Simulation summary

We ran r2SCAN+rVV10 on one H2O molecule in glassy GeS2 (most favorable site in one cell, center to nearest glass atom 2.44 Å before insertion, shortest contact after insertion 1.91 Å for O–Ge, no thermal motion) (remark: a learned potential made the glass; bonds of the glass change) and found that its molecular Bader charge is -0.05 e, its longest molecular bond length is 1.039 Å, its maximum atomic displacement of the glass is 1.06 Å and its strain energy stored in the glass is 1.24 eV.

When one NH3 molecule in glassy GeO2 (most favorable site in one cell, center to nearest glass atom 2.35 Å before insertion, shortest contact after insertion 2.09 Å for N–Ge, no thermal motion) is calculated with r2SCAN+rVV10 (remark: a learned potential made the glass), the molecular Bader charge is 0.18 e, the longest molecular bond length is 1.025 Å, the maximum atomic displacement of the glass is 0.37 Å and the strain energy stored in the glass is 0.91 eV.

We ran r2SCAN+rVV10 on one NH3 molecule in amorphous SiOₓ with x = 1.5 (modelled as Si44O66) (at one cell's lowest site, centred 2.47 Å from the nearest atom of the undisturbed glass, closest contact N to Si 2.18 Å, at rest) (remark: the glass is a bond-switching model) and found that its molecular Bader charge is 0.06 e, its longest molecular bond length is 1.023 Å, its maximum atomic displacement of the glass is 0.23 Å and its strain energy stored in the glass is 0.55 eV.

We ran r2SCAN+rVV10 on one triplet O2 molecule in glassy TiO2 (static geometry at the minimum-energy site of one simulation cell, centre 2.49 Å from the closest atom of the guest-free glass, closest contact O···O = 2.69 Å) (remark: a learned potential made the glass; the search can miss sites where the gas takes an electron or reacts) and found that its molecular Bader charge is -0.05 e, its molecular spin moment ratio μ_mol/μ_free is 0.98, its bond length r of the molecule is 1.225 Å, its maximum atomic displacement of the glass is 0.19 Å and its strain energy stored in the glass is 0.10 eV.

When one NH3 molecule in silicon-rich a-SiN:H ([H] = 13 at.%, cell composition Si52N56H16) (most favorable site in one cell, center to nearest glass atom 1.93 Å before insertion, shortest contact after insertion 1.88 Å for N–H, no thermal motion) is calculated with r2SCAN+rVV10 (remark: the glass is a bond-switching model; for the intact gas, which may also react with the glass), the molecular Bader charge is 0.02 e, the longest molecular bond length is 1.022 Å, the maximum atomic displacement of the glass is 0.26 Å and the strain energy stored in the glass is 0.07 eV.

We ran r2SCAN+rVV10 on one CO molecule in glassy As2Se3 (saddle-point configuration at one amorphous cell's bottleneck, nearest atom 2.23 Å from the bottleneck center in the gas-free matrix, minimum penetrant–matrix distance C–Se 3.00 Å) (remark: a learned potential made the glass; a lower path may be missing) and found that its molecular Bader charge is -0.10 e, its bond length r of the molecule is 1.141 Å, its maximum atomic displacement of the glass is 2.30 Å and its strain energy stored in the glass is 0.73 eV.

When one triplet O2 molecule in glassy Sc2O3 (at one cell's bottleneck, in a ring of 4 Sc and 4 O atoms, centred 1.1 Å from the nearest atom of the undisturbed glass, closest contact O to Sc 2.21 Å, at the transition state) is calculated with r2SCAN+rVV10 (remark: a learned potential made the glass; bonds of the glass change; the search can miss sites where the gas takes an electron or reacts; for the intact gas, which may also react with the glass; the gas is partly an ion, which semilocal DFT favours; some of the gas's spin passes to the glass; one of the path's saddles is unconfirmed, so the barrier may be too low; a lower path may be missing), the molecular Bader charge is -0.55 e, the molecular spin moment ratio μ_mol/μ_free is 0.69, the bond length r of the molecule is 1.304 Å, the maximum atomic displacement of the glass is 1.32 Å and the strain energy stored in the glass is 2.39 eV.